Computed values

With HSE06 + one-dimensional multiphonon theory, we obtain for La on Hf's site next to interstitial H in monoclinic HfO2 (space group P21/c) (net spin 1 μB at charge -1 and 0 μB at charge -2, in a metastable form at charge -1) (remark: one charge is never the lowest (negative U); the host also self-traps holes; other routes probably dominate; near or past the s-wave limit, so it only shows fast capture; depends on where the coupling is taken; such values missed their lab check badly, and real capture can be far faster) a hole-capture cross section of the -2 charge state at room temperature, direct multiphonon process of 5.3e-16 cm², a hole-capture cross section of the -2 charge state at 150 K, direct multiphonon process of 4e-16 cm², a hole-capture cross section of the -2 charge state at 450 K, direct multiphonon process of 9.4e-16 cm², a hole capture coefficient C<sub>p</sub> at room temperature by direct multiphonon capture, initial charge state -2 of 3.5e-09 cm³/s and a thermal activation energy of σ<sub>p</sub> near 300 K, hole capture by the defect in charge state -2 of 0.03 eV.
Calculations on Zn<sub>Ga</sub> in GaN (gallium nitride) (total spin moment of 1 μB in the 0 charge state and 0 μB in the -1 charge state) with r2SCAN + one-dimensional multiphonon theory with HSE06 coupling (remark: depends on the cell's size; from an extrapolated curve; near or past the s-wave limit, so it only shows fast capture; such values missed their lab check badly, and real capture can be far faster) yield a hole-capture cross section of the -1 charge state at room temperature, direct multiphonon process of 4.1e-13 cm².
Calculations on Ni<sub>Si</sub> in 4H-silicon carbide (space group P6<sub>3</sub>mc) (at the h site of Si, total magnetic moment 3 μ_B for q = -1 and 2 μ_B for q = -2) with DD-r2SCAN + one-dimensional multiphonon theory with HSE06 coupling (remark: such values missed their lab check badly, and real capture can be far faster) yield an electron capture cross-section σ<sub>n</sub> at room temperature via direct multiphonon emission, defect charge q = -1 before capture of 3.7e-20 cm².
With DD-r2SCAN + one-dimensional multiphonon theory with HSE06 coupling, we obtain for the V<sub>N</sub>–V<sub>Si</sub> complex in beta-silicon nitride (N site type: 3 × Si at mean 1.74 Å, spin polarization 1 μB at q = 0 and 0 μB at q = -1, metastable minimum used for q = 0) (remark: from an extrapolated curve; near or past the s-wave limit, so it only shows fast capture; such values missed their lab check badly, and real capture can be far faster) a hole-capture cross section of the -1 charge state at room temperature, direct multiphonon process of 1.9e-14 cm².